MgSnGeO5 (space group C2/c, #15) | r²SCAN | electron mass in the lightest direction: 0.32 mₑ | electron mass in the heaviest direction: 0.34 mₑ | density-of-states mass of the electrons: 0.32 mₑ | electrons' distance to the next band at their edge: 3.25 eV | electrons' least distance to the next band, among the states near their edge: 3.11 eV | distance from the electrons' edge to the other spin's: 0.00 eV
bismuth thiochloride (space group Pnma, #62) | r²SCAN | electron mass in the lightest direction: 0.29 mₑ | electron mass in the heaviest direction: 2.47 mₑ | density-of-states mass of the electrons: 1.48 mₑ | electrons' distance to the next band at their edge: 0.45 eV | electrons' least distance to the next band, among the states near their edge: 0.19 eV | hole mass in the lightest direction: 1.75 mₑ
ZnAlAsSe (space group Pmm2) | r²SCAN | electron mass in the lightest direction: 0.16 mₑ | electron mass in the heaviest direction: 0.25 mₑ | density-of-states mass of the electrons: 0.19 mₑ | electrons' distance to the next band at their edge: 0.78 eV | electrons' least distance to the next band, among the states near their edge: 0.73 eV | hole mass in the lightest direction: 0.16 mₑ
LiSn(CN2)N (space group R3m, #160) | r²SCAN | electron mass in the lightest direction: 0.26 mₑ | electron mass in the heaviest direction: 1.52 mₑ | density-of-states mass of the electrons: 0.46 mₑ | electrons' distance to the next band at their edge: 1.87 eV | electrons' least distance to the next band, among the states near their edge: 1.83 eV | distance from the electrons' edge to the other spin's: 0.00 eV
Li3MgCd2Sb3 (space group Imm2, #44) | r²SCAN | electron mass in the lightest direction: 0.12 mₑ | electron mass in the heaviest direction: 0.14 mₑ | density-of-states mass of the electrons: 0.12 mₑ | electrons' distance to the next band at their edge: 0.84 eV | electrons' least distance to the next band, among the states near their edge: 0.68 eV | hole mass in the lightest direction: 0.30 mₑ
AgI (space group Cmcm) | r²SCAN | electron mass in the lightest direction: 0.20 mₑ | electron mass in the heaviest direction: 0.31 mₑ | density-of-states mass of the electrons: 0.23 mₑ | electrons' distance to the next band at their edge: 1.10 eV | electrons' least distance to the next band, among the states near their edge: 1.02 eV | hole mass in the lightest direction: 0.24 mₑ [lab value: AgI (phase not stated): electron mass = 0.53 m_e (weighted average over directions)]
BaMgSnS4 (space group I-4, #82) | r²SCAN | electron mass in the lightest direction: 0.79 mₑ | electron mass in the heaviest direction: 0.89 mₑ | density-of-states mass of the electrons: 0.80 mₑ | electrons' distance to the next band at their edge: 1.84 eV | electrons' least distance to the next band, among the states near their edge: 1.12 eV | hole mass in the lightest direction: 1.14 mₑ
Cd5Zr2Se4Cl10 (space group P2, #3) | r²SCAN+rVV10 | electron mass in the lightest direction: 0.18 mₑ | density-of-states mass of the electrons: 0.39 mₑ | electrons' distance to the next band at their edge: 0.60 eV | electrons' least distance to the next band, among the states near their edge: 0.51 eV | distance from the electrons' edge to the other spin's: 0.00 eV | hole mass in the lightest direction: 0.33 mₑ
Tl2Sn2S3 (space group C2/c) | r²SCAN | electron mass in the lightest direction: 0.21 mₑ | electron mass in the heaviest direction: 0.82 mₑ | density-of-states mass of the electrons: 0.40 mₑ | electrons' distance to the next band at their edge: 0.40 eV | electrons' least distance to the next band, among the states near their edge: 0.37 eV | hole mass in the lightest direction: 0.42 mₑ
Tl2YSbS4 (space group P2/m) | PBE | electron mass in the lightest direction: 0.19 mₑ | electron mass in the heaviest direction: 0.85 mₑ | density-of-states mass of the electrons: 0.31 mₑ | electrons' distance to the next band at their edge: 0.51 eV | electrons' least distance to the next band, among the states near their edge: 0.43 eV | hole mass in the lightest direction: 0.30 mₑ
Li2Hf3ON4 (space group Immm) | r²SCAN | electron mass in the lightest direction: 0.18 mₑ | electron mass in the heaviest direction: 1.95 mₑ | density-of-states mass of the electrons: 0.56 mₑ | electrons' distance to the next band at their edge: 2.46 eV | electrons' least distance to the next band, among the states near their edge: 2.33 eV | distance from the electrons' edge to the other spin's: 0.00 eV
InGaS2 (space group P-1) | r²SCAN | electron mass in the lightest direction: 0.26 mₑ | electron mass in the heaviest direction: 0.58 mₑ | density-of-states mass of the electrons: 0.40 mₑ | electrons' distance to the next band at their edge: 0.20 eV | electrons' least distance to the next band, among the states near their edge: 0.14 eV | hole mass in the lightest direction: 0.16 mₑ
Sr3Mg2Cu2P4 (space group P-3m1, #164) | PBE | electron mass in the lightest direction: 0.64 mₑ | electron mass in the heaviest direction: 0.80 mₑ | density-of-states mass of the electrons: 1.40 mₑ | electrons' distance to the next band at their edge: 0.16 eV | electrons' least distance to the next band, among the states near their edge: 0.05 eV | hole mass in the lightest direction: 0.23 mₑ
LiHg2S2I (space group Cmc21, #36) | r²SCAN | electron mass in the lightest direction: 0.19 mₑ | electron mass in the heaviest direction: 0.353 mₑ | density-of-states mass of the electrons: 0.249 mₑ | electrons' distance to the next band at their edge: 1.62 eV | hole mass in the lightest direction: 0.248 mₑ | hole mass in the heaviest direction: 2.412 mₑ
BaSrBiTaO6 (space group P21) | r²SCAN | electron mass in the lightest direction: 0.59 mₑ | electron mass in the heaviest direction: 1.65 mₑ | density-of-states mass of the electrons: 1.04 mₑ | electrons' distance to the next band at their edge: 0.20 eV | electrons' least distance to the next band, among the states near their edge: 0.15 eV | distance from the electrons' edge to the other spin's: 0.00 eV